Formula & Symmetry & Case & Functional & Result \\
\hline
Ag2AlGaAs2I2 & C2 & (100) surface, 12.3 Å film & PBEsol+D3 & electron affinity 3.98 eV \\
ScIn$_{2}$AlO$_{6}$ & R3 & - & WC & electron effective mass 0.32 electron masses \\